Calculated properties

With r2SCAN, we obtain for a freestanding 1.34-nm-thick (110)-oriented thin film of Mo [Im-3m] (decomposed using atomic-sphere projections, conduction along [1-1-1] at 300 K, film of 6 atomic planes) a share of the ballistic conductance (layer 1 from the top) of 23.9 %, a share of the ballistic conductance (layer 2 from the top) of 12.4 % and a share of the ballistic conductance (layer 3 from the top) of 13.7 %. With r2SCAN, we obtain for a free-standing 0.66 nm thick (0001) film of NbSi2 [P6222] (3 atomic layers, 300 K, current along [11-20], by projection on atomic spheres) a share of the ballistic conductance (layer 1 from the top, Nb/Si) of 35.2 %, a share of the ballistic conductance (layer 2 from the top, Nb/Si) of 19.0 % and a share of the ballistic conductance (layer 3 from the top, Nb/Si) of 45.8 %. Calculations on a free-standing 1.1 nm thick (100) film of CoSi [P213] (20 atomic layers, both faces Co/Si-terminated and cut 0.87 Å above the next Co/Si layer, with 5.2 H atoms/nm² adsorbed in an ordered layer on the top face, 300 K, current along the more conductive in-plane <100> axis, by projection on atomic spheres) with r2SCAN (remark: magnetic here, unlike the bulk, perhaps spuriously; functionals differ widely on its moments) yield a share of the ballistic conductance (layer 6 from the top, Si) of 0.3 %, a share of the ballistic conductance (layer 7 from the top, Si) of 0.5 %, a share of the ballistic conductance (layer 8 from the top, Co) of 7.8 %, a share of the ballistic conductance (layer 9 from the top, Co) of 9.4 %, a share of the ballistic conductance (layer 10 from the top, Si) of 0.5 % and a share of the ballistic conductance (layer 11 from the top, Si) of 0.5 %. With r2SCAN, we obtain for a freestanding 0.73-nm-thick (010)-oriented thin film of TiSi [Pnma] (decomposed using atomic-sphere projections, conduction along [001] at 300 K, film of 4 atomic planes) a share of the ballistic conductance (layer 1 from the top, Ti/Si) of 34.4 % and a share of the ballistic conductance (layer 2 from the top, Ti/Si) of 15.6 %. With r2SCAN, we obtain for a freestanding 1.23-nm-thick (111)-oriented thin film of CoSi2 [Fm-3m] (conduction along [10-1] at 300 K, partitioned by atomic-sphere projection weights, slab of 12 atomic layers cleaved to leave Si 0.77 Å above the underlying Co plane on each face, ordered array of 8.2 Cl adatoms per nm² on the upper face) a share of the ballistic conductance (layer 12 from the top, Si) of 4.6 %. With r2SCAN, we obtain for a freestanding 0.77-nm-thick (100)-oriented thin film of Ir [Fm-3m] (thickness: 4 atomic layers, top-side adsorbate: ordered Cl at 6.7 atoms/nm², temperature: 300 K, transport direction: [011], partitioning: atomic-sphere projection) a share of the ballistic conductance (on the adsorbed Cl) of 1.5 %, a share of the ballistic conductance (layer 1 from the top) of 26.2 %, a share of the ballistic conductance (layer 2 from the top) of 20.3 %, a share of the ballistic conductance (layer 3 from the top) of 20.5 % and a share of the ballistic conductance (layer 4 from the top) of 31.4 %. Calculations on a freestanding 0.64-nm-thick (110)-oriented thin film of IrAl [Pm-3m] (decomposed using atomic-sphere projections, conduction along [001] at 300 K, film of 3 atomic planes) with r2SCAN yield a share of the ballistic conductance (layer 1 from the top, Al/Ir) of 36.3 % and a share of the ballistic conductance (layer 2 from the top, Al/Ir) of 27.4 %. With r2SCAN, we obtain for a freestanding 1.82-nm-thick (110)-oriented thin film of NiAl [Pm-3m] (decomposed using atomic-sphere projections, conduction along [001] at 300 K, film of 9 atomic planes) a share of the ballistic conductance (layer 1 from the top, Al/Ni) of 12.7 %, a share of the ballistic conductance (layer 2 from the top, Al/Ni) of 10.7 %, a share of the ballistic conductance (layer 3 from the top, Al/Ni) of 11.3 %, a share of the ballistic conductance (layer 4 from the top, Al/Ni) of 10.5 % and a share of the ballistic conductance (layer 5 from the top, Al/Ni) of 9.5 %. With PBEsol, we obtain for a freestanding 3.02-nm-thick (111)-oriented thin film of CoAl [Pm-3m] (conduction along [10-1] at 300 K, decomposed by atomic-sphere projection, 37 layers of atoms, each face ending in aluminum) a share of the ballistic conductance (layer 7 from the top, Al) of 0.2 %, a share of the ballistic conductance (layer 8 from the top, Co) of 4.3 %, a share of the ballistic conductance (layer 9 from the top, Al) of 0.2 %, a share of the ballistic conductance (layer 10 from the top, Co) of 4.1 %, a share of the ballistic conductance (layer 11 from the top, Al) of 0.2 % and a share of the ballistic conductance (layer 12 from the top, Co) of 4.4 %. Calculations on a freestanding 1.86-nm-thick (100)-oriented thin film of Au [Fm-3m] (decomposed using atomic-sphere projections, conduction along [011] at 300 K, film of 9 atomic planes) with r2SCAN yield a share of the ballistic conductance (layer 1 from the top) of 10.6 %, a share of the ballistic conductance (layer 2 from the top) of 10.7 %, a share of the ballistic conductance (layer 3 from the top) of 11.4 %, a share of the ballistic conductance (layer 4 from the top) of 11.6 % and a share of the ballistic conductance (layer 5 from the top) of 11.6 %. With r2SCAN, we obtain for a freestanding 0.99-nm-thick (110)-oriented thin film of CuAl2 [I4/mcm] (atomic layers: 9, termination: Al on both faces, as-cut spacing to next Al layer: 1.35 Å, adsorbate: ordered N on top face, coverage: 4.9 atoms/nm², temperature: 300 K, transport direction: [001], projection: atomic spheres) a share of the ballistic conductance (layer 6 from the top, Al) of 4.8 %, a share of the ballistic conductance (layer 7 from the top, Cu) of 25.2 %, a share of the ballistic conductance (layer 8 from the top, Al) of 5.7 % and a share of the ballistic conductance (layer 9 from the top, Al) of 10.5 %. With r2SCAN, we obtain for a freestanding 4.02-nm-thick (100)-oriented thin film of TiN [Fm-3m] (decomposed using atomic-sphere projections, conduction along [011] at 300 K, film of 19 atomic planes) a share of the ballistic conductance (layer 1 from the top, Ti/N) of 5.0 %, a share of the ballistic conductance (layer 2 from the top, Ti/N) of 5.8 %, a share of the ballistic conductance (layer 3 from the top, Ti/N) of 5.1 %, a share of the ballistic conductance (layer 4 from the top, Ti/N) of 5.2 %, a share of the ballistic conductance (layer 5 from the top, Ti/N) of 5.3 % and a share of the ballistic conductance (layer 6 from the top, Ti/N) of 5.1 %. Calculations on a freestanding 0.9-nm-thick (0001)-oriented thin film of Pd2Si [P-62m] (atomic layers: 5, termination: Pd/Si on both faces, cut 1.75 Å above the next Pd/Si layer, temperature: 300 K, transport direction: [11-20], projection: atomic spheres) with r2SCAN yield a share of the ballistic conductance (layer 1 from the top, Pd/Si) of 21.6 %, a share of the ballistic conductance (layer 2 from the top, Pd/Si) of 18.0 % and a share of the ballistic conductance (layer 3 from the top, Pd/Si) of 20.7 %. With r2SCAN, we obtain for a free-standing 1.77 nm thick (111) film of RuSi [Pm-3m] (21 atomic layers, both faces Si-terminated, 300 K, current along [10-1], by projection on atomic spheres) a share of the ballistic conductance (layer 1 from the top, Si) of 2.1 %, a share of the ballistic conductance (layer 2 from the top, Ru) of 10.5 %, a share of the ballistic conductance (layer 3 from the top, Si) of 2.0 %, a share of the ballistic conductance (layer 4 from the top, Ru) of 8.2 %, a share of the ballistic conductance (layer 5 from the top, Si) of 1.5 % and a share of the ballistic conductance (layer 6 from the top, Ru) of 6.6 %. With r2SCAN, we obtain for a freestanding 1.24-nm-thick (111)-oriented thin film of NiSi2 [Fm-3m] (conduction along [10-1] at 300 K, partitioned by atomic-sphere projection weights, slab of 12 atomic layers cleaved to leave Si 0.78 Å above the underlying Ni plane on each face, ordered array of 8 H adatoms per nm² on the upper face) a share of the ballistic conductance (layer 12 from the top, Si) of 9.2 %. Calculations on a freestanding 4.05-nm-thick (110)-oriented thin film of Cu [Fm-3m] (decomposed using atomic-sphere projections, conduction along [1-10] at 300 K, film of 32 atomic planes) with r2SCAN yield a share of the ballistic conductance (layer 1 from the top) of 3.0 %, a share of the ballistic conductance (layer 2 from the top) of 3.1 %, a share of the ballistic conductance (layer 3 from the top) of 3.1 %, a share of the ballistic conductance (layer 4 from the top) of 3.0 %, a share of the ballistic conductance (layer 5 from the top) of 3.2 % and a share of the ballistic conductance (layer 6 from the top) of 3.1 %. With r2SCAN, we obtain for a freestanding 1.12-nm-thick (111)-oriented thin film of RuAl [Pm-3m] (13-atomic-layer slab, Al termination on both surfaces, ordered H overlayer adsorbed on the upper one at a coverage of 6.5 atoms/nm², 300 K, current ∥ [10-1], atomic-sphere projection) a share of the ballistic conductance (on the adsorbed H) of 0.2 %, a share of the ballistic conductance (layer 1 from the top, Al) of 1.4 %, a share of the ballistic conductance (layer 2 from the top, Ru) of 16.9 %, a share of the ballistic conductance (layer 3 from the top, Al) of 0.7 %, a share of the ballistic conductance (layer 4 from the top, Ru) of 15.6 % and a share of the ballistic conductance (layer 5 from the top, Al) of 0.3 %. With r2SCAN, we obtain for a freestanding 1.17-nm-thick (110)-oriented thin film of Ta [Im-3m] (thickness: 5 atomic layers, top-side adsorbate: ordered O at 6.5 atoms/nm², temperature: 300 K, transport direction: [1-1-1], partitioning: atomic-sphere projection) a share of the ballistic conductance (on the adsorbed O) of 1.6 %, a share of the ballistic conductance (layer 1 from the top) of 19.1 %, a share of the ballistic conductance (layer 2 from the top) of 17.7 %, a share of the ballistic conductance (layer 3 from the top) of 20.4 %, a share of the ballistic conductance (layer 4 from the top) of 17.9 % and a share of the ballistic conductance (layer 5 from the top) of 23.3 %. Calculations on a freestanding 1.1-nm-thick (11-20)-oriented thin film of Os [P63/mmc] (decomposed using atomic-sphere projections, conduction along [0001] at 300 K, film of 8 atomic planes) with r2SCAN (remark: the relaxation wasn't fully converged; magnetic here, unlike the bulk, perhaps spuriously; functionals differ widely on its moments) yield a share of the ballistic conductance (layer 1 from the top) of 16.9 %, a share of the ballistic conductance (layer 2 from the top) of 11.2 %, a share of the ballistic conductance (layer 3 from the top) of 11.0 % and a share of the ballistic conductance (layer 4 from the top) of 10.8 %. Calculations on a freestanding 1.11-nm-thick (0001)-oriented thin film of MoP [P-6m2] (conduction along [11-20] at 300 K, decomposed by atomic-sphere projection, 7 layers of atoms, each face ending in phosphorus) with r2SCAN (remark: very sensitive to the Fermi level) yield a share of the ballistic conductance (layer 1 from the top, P) of 8.9 %, a share of the ballistic conductance (layer 2 from the top, Mo) of 28.2 %, a share of the ballistic conductance (layer 3 from the top, P) of 2.5 % and a share of the ballistic conductance (layer 4 from the top, Mo) of 20.7 %. Calculations on a free-standing 0.86 nm diameter [10-10] nanowire of Ru [P63/mmc] (20 atoms per repeat, 300 K, current along the wire, by projection on atomic spheres) with r2SCAN (remark: magnetic here, unlike the bulk, perhaps spuriously; functionals differ widely on its moments; a lower magnetic state may have been missed) yield a share of the ballistic conductance (on the undercoordinated atoms) of 84.0 %. Calculations on a free-standing 0.76 nm diameter [110] nanowire of TiAl [P4/mmm] (indices of the four-atom cell, 8 atoms per repeat, as Al4Ti4, 300 K, current along the wire, by projection on atomic spheres) with r2SCAN (remark: magnetic here, unlike the bulk, perhaps spuriously) yield a share of the ballistic conductance (on the undercoordinated atoms) of 98.0 %. With r2SCAN, we obtain for a freestanding 1.85-nm-thick (010)-oriented thin film of TiSi2 [Fddd] (cell with a shortest and c longest, slab of 27 atomic planes ending in Si on both sides, each cut 0.72 Å above the next Ti plane, conduction along [100] at 300 K, resolved by projection onto spheres around the atoms) a share of the ballistic conductance (layer 7 from the top, Si) of 1.0 %, a share of the ballistic conductance (layer 8 from the top, Ti) of 8.3 %, a share of the ballistic conductance (layer 9 from the top, Si) of 0.9 %, a share of the ballistic conductance (layer 10 from the top, Si) of 0.8 %, a share of the ballistic conductance (layer 11 from the top, Ti) of 8.4 % and a share of the ballistic conductance (layer 12 from the top, Si) of 0.9 %. With r2SCAN, we obtain for a freestanding 0.8-nm-thick (100)-oriented thin film of Al [Fm-3m] (decomposed using atomic-sphere projections, conduction along [011] at 300 K, film of 4 atomic planes) a share of the ballistic conductance (layer 1 from the top) of 27.4 % and a share of the ballistic conductance (layer 2 from the top) of 22.6 %.